DFT results

amorphous In-Ga-Zn-O (In:Ga:Zn = 10:1:1), In atom (bonded to 6 O; 3.39 Å from the defect) at interstitial H (charge +1; as a hydroxyl; nearest metals In at 2.5 Å, In at 2.7 Å, Ga at 2.7 Å, In at 2.8 Å and In at 2.9 Å) by LAK on r2SCAN geometries (remark: such values missed their lab check, which had only other elements; a learned potential made the glass; includes a lasting rearrangement of the glass) -> quadrupole coupling C_Q of ¹¹⁵In -120 MHz
InGaZnO₄ (amorphous, quench rate = 3 K/ps), In atom (with a share of the trapped electrons; neighbours O at 2.13, 2.15, 2.18 and 2.53 Å; nearest metal In at 2.82 Å; 3.31 Å from the defect) at interstitial H (charge -1; as a hydroxyl; nearest metals In at 2.3 Å, Ga at 2.5 Å, In at 2.5 Å, Ga at 2.8 Å and Zn at 3.0 Å) by LAK on r2SCAN geometries (remark: such values missed their lab check, which had only other elements; a learned potential made the glass; metals trap two of the electrons, and in HSE06 such forms are almost never as stable as charge +1) -> quadrupole coupling C_Q of ¹¹⁵In 379 MHz, field-gradient asymmetry η 0.43
a-In₂O₃, In atom (bonded to 6 O at 2.05 to 2.54 Å), defect-free, quenched sample 3 by r²SCAN (remark: such values missed their lab check, which had only other elements; a learned potential made the glass) -> quadrupole coupling C_Q of ¹¹⁵In 299 MHz, field-gradient asymmetry η 0.65
amorphous In-Ga-Zn oxide (In:Ga:Zn = 2:1:1), In atom (bonded to 4 O; 3.44 Å from the defect) at an O vacancy holding one H (charge -1; as H on metal; the missing O was bonded to 3 In and 1 Zn; nearest metals Zn at 1.8 Å, In at 2.2 Å, In at 2.7 Å, In at 2.8 Å and In at 3.4 Å) by r²SCAN (remark: such values missed their lab check, which had only other elements; a learned potential made the glass; it may ionize in a larger cell; metals trap two of the electrons, and in HSE06 such forms are almost never as stable as charge +1) -> quadrupole coupling C_Q of ¹¹⁵In -303 MHz, field-gradient asymmetry η 0.52
amorphous In-Ga-Zn oxide (In:Ga:Zn = 5:1:6), In atom (with a share of the trapped electrons; neighbours O at 2.10, 2.10 and 2.13 Å; nearest metal In at 2.86 Å; 1.85 Å from the defect) at an O vacancy (charge 0; the missing O was bonded to 2 In and 2 Zn; nearest metals Zn at 1.7 Å, In at 1.8 Å, In at 2.0 Å, Zn at 2.4 Å and Zn at 3.1 Å) by r²SCAN (remark: such values missed their lab check, which had only other elements; a learned potential made the glass) -> quadrupole coupling C_Q of ¹¹⁵In -79 MHz, field-gradient asymmetry η 0.72
amorphous In-Ga-Zn-O (In:Ga:Zn = 3:1:1), In atom (neighbours O at 2.08, 2.12, 2.17, 2.17 and 2.18 Å; nearest metal In at 3.24 Å; 2.22 Å from the defect) at an O vacancy (charge +2; the missing O was bonded to 2 In and 1 Ga; nearest metals Ga at 1.9 Å, In at 2.2 Å, In at 2.2 Å, In at 3.4 Å and In at 3.8 Å) by r²SCAN (remark: such values missed their lab check, which had only other elements; a learned potential made the glass; includes a lasting rearrangement of the glass) -> quadrupole coupling C_Q of ¹¹⁵In -117 MHz, field-gradient asymmetry η 0.44
indium zinc oxide (amorphous, 1 In per 1 Zn), In atom (bonded to 5 O; 2.73 Å from the defect) at interstitial H (charge +1; as a hydroxyl; nearest metals In at 2.5 Å, In at 2.7 Å, In at 2.7 Å, Zn at 2.8 Å and Zn at 2.9 Å) by HSE06 on r2SCAN geometries (remark: such values missed their lab check, which had only other elements; a learned potential made the glass; includes a lasting rearrangement of the glass; the sign means little, as η is near 1) -> quadrupole coupling C_Q of ¹¹⁵In -227 MHz
amorphous In-Ga oxide (In:Ga = 2:1), In atom (bonded to 5 O and 1 H; to 5 O without the defect; 2.20 Å from the defect) at interstitial H (charge -1; as H on metal; nearest metals In at 1.8 Å, In at 2.2 Å, In at 2.5 Å, In at 3.0 Å and In at 3.2 Å) by HSE06 on r2SCAN geometries (remark: such values missed their lab check, which had only other elements; a learned potential made the glass; usually not the lowest form at this charge; includes a lasting rearrangement of the glass) -> quadrupole coupling C_Q of ¹¹⁵In 148 MHz
indium zinc oxide (amorphous, 1 In per 2 Zn), In atom (bonded to 6 O; 3.40 Å from the defect) at interstitial H (charge -1; as a hydroxyl; nearest metals Zn at 2.3 Å, Zn at 2.4 Å, Zn at 2.5 Å, In at 2.8 Å and Zn at 3.0 Å) by LAK on r2SCAN geometries (remark: such values missed their lab check, which had only other elements; a learned potential made the glass; metals trap two of the electrons, and in HSE06 such forms are almost never as stable as charge +1) -> quadrupole coupling C_Q of ¹¹⁵In 265 MHz
indium gallium oxide (amorphous, 1 In per 2 Ga), In atom (bonded to 6 O; 3.77 Å from the defect) at an O vacancy holding one H (charge +1; as H on metal; the missing O was bonded to 1 In and 3 Ga; nearest metals Ga at 2.1 Å, Ga at 2.1 Å, In at 2.2 Å, Ga at 2.4 Å and Ga at 3.2 Å) by HSE06 on r2SCAN geometries (remark: such values missed their lab check, which had only other elements; a learned potential made the glass; the sign means little, as η is near 1) -> quadrupole coupling C_Q of ¹¹⁵In -256 MHz
amorphous In-Ga-Zn oxide (In:Ga:Zn = 1:2:1), In atom (bonded to 6 O; to 5 O without the defect; 2.44 Å from the defect) at an O vacancy (charge 0; the missing O was bonded to 3 In and 1 Ga; nearest metals In at 1.3 Å, Ga at 2.0 Å, In at 2.4 Å, In at 2.5 Å and Zn at 3.1 Å) by HSE06 on r2SCAN geometries (remark: such values missed their lab check, which had only other elements; a learned potential made the glass) -> quadrupole coupling C_Q of ¹¹⁵In 254 MHz
amorphous In-Ga-Zn-O (In:Ga:Zn = 1:1:2), In atom (bonded to 5 O at 2.06 to 2.27 Å), defect-free, quenched sample 2 by HSE06 on r2SCAN geometries (remark: such values missed their lab check, which had only other elements; a learned potential made the glass) -> quadrupole coupling C_Q of ¹¹⁵In -160 MHz
indium zinc oxide (amorphous, 2 In per 1 Zn), In atom (bonded to 6 O; 3.28 Å from the defect) at an O vacancy (charge 0; the missing O was bonded to 3 In; nearest metals In at 1.7 Å, In at 1.8 Å, In at 2.8 Å, In at 3.3 Å and In at 3.7 Å) by r²SCAN (remark: such values missed their lab check, which had only other elements; a learned potential made the glass) -> quadrupole coupling C_Q of ¹¹⁵In -202 MHz, field-gradient asymmetry η 0.13
amorphous In-Ga-Zn-O (In:Ga:Zn = 3:1:2), In atom (bonded to 6 O; 3.58 Å from the defect) at an O vacancy holding two H (charge +2; as one H on metal and a hydroxyl; the missing O was bonded to 1 In, 1 Ga and 2 Zn; nearest metals Zn at 1.7 Å, Ga at 2.0 Å, Zn at 2.1 Å, In at 3.0 Å and Ga at 3.4 Å) by r²SCAN (remark: such values missed their lab check, which had only other elements; a learned potential made the glass; includes a lasting rearrangement of the glass; the sign means little, as η is near 1) -> quadrupole coupling C_Q of ¹¹⁵In 306 MHz, field-gradient asymmetry η 0.91
amorphous In-Ga-Zn oxide (In:Ga:Zn = 1:1:4), In atom (bonded to 5 O at 2.08 to 2.31 Å), defect-free, quenched sample 2 by HSE06 on r2SCAN geometries (remark: such values missed their lab check, which had only other elements; a learned potential made the glass) -> quadrupole coupling C_Q of ¹¹⁵In -224 MHz
amorphous In-Ga-Zn-O (In:Ga:Zn = 3:2:1), In atom (bonded to 6 O at 2.09 to 2.26 Å), defect-free, quenched sample 1 by r2SCAN with semicore states (remark: such values missed their lab check, which had only other elements; a learned potential made the glass) -> quadrupole coupling C_Q of ¹¹⁵In -163 MHz